Calculated properties

With rMS-RPBEl, we obtain for NbAuAl2 in No. 123 ((100) biaxial strain, ε = +2%) a V/N of 16.5 Å³/atom.
With GGA-PBEsol, we obtain for LuAu2AgGa2 in No. 164 a V/N of 17.9 Å³/atom.
Calculations on Rb4ClBr3 in Pm-3m with GGA-PBEsol yield a V/N of 38.9 Å³/atom.
With rMS-RPBEl, we obtain for Ba2TiTaO6 in No. 225 a V/N of 13.6 Å³/atom.
With revPBE0, we obtain for NaYSeTe in No. 160 a V/N of 29.2 Å³/atom.
With optB88-vdW, we obtain for Al2BP3 in Imm2 a V/N of 17.5 Å³/atom.
Calculations on cristobalite-type PNO in No. 24 (uniaxial strain ∥ [100]: +1.6%) with GGA-PBEsol yield a V/N of 12.8 Å³/atom.
Calculations on LuInO3 in No. 74 with HSE yield a V/N of 13.2 Å³/atom.